DFT results

crystal & space group & functional & remark & formation energy [eV/atom] \\
\hline
PtAg & P-6m2 & RPA@r2SCAN & - & -0.06 \\
AsCl2Br & P1 & r2SCAN+D3(BJ) & - & -0.80 \\
Sr2AgP & R-3m & HSE06 & - & -0.72 \\
FrNbN2 & Fd-3m & r2SCAN & - & -0.97 \\
MgCd4Hg3Te8 & P3m1 & PBEsol & - & -0.34 \\
Pt3S2Se2Te2 & Cm & HSE06 & doubtful: it includes the strain energy of another functional's geometry & -0.42 \\
TiOs2Sn & Fm-3m & r2SCAN & - & -0.32 \\
CsSiTe3 & P-1 & PBEsol & - & -0.45 \\
CaAuO2 & C2/m & MACE-MPA-0 (machine-learned potential) & - & -1.65 \\
TiVCr4 & F-43m & MS-PBEl & - & 0.08 \\
Rb2PdF2IBr & Pm & r2SCAN+D3(BJ) & - & -1.87 \\
Ga2Al2As3Sb & C2 & r2SCAN+rVV10 & - & -0.42 \\
Li2AlBSe4 & I-4 & r2SCAN+D4 & - & -0.94 \\
SnC6Si & P3m1 & HSE06 & - & 1.08 \\
Cs3RbNa2P2 & P3m1 & r2SCAN & - & -0.36 \\
HfZrN2O & I4mm & MACE-MPA-0 (machine-learned potential) & - & -2.21 \\
Ga2Al2P3Sb & Amm2 & PET-MAD-S 1.6 (machine-learned potential) & - & -0.46 \\
Ag2ZnGeSe2S2 & C2 & r2SCAN & - & -0.42 \\
TaRuAl & Cmcm & AM05 & - & -0.37 \\
Ti3Mo2Cu & P4/mmm & HSE06 & - & -0.05 \\
TaVCrRu & P4mm & r2SCAN+rVV10 & doubtful: it includes the strain energy of another functional's geometry & -0.23 \\
Ba2Ca6ZnAg3 & I4mm & MS-B86bl & doubtful: it includes the strain energy of another functional's geometry & -0.15 \\
W2VC3 & Cm & HSE06 & - & -0.17 \\
CsSrInI6 & P312 & PBEsol+D3(BJ) & doubtful: it includes the strain energy of another functional's geometry & -1.43 \\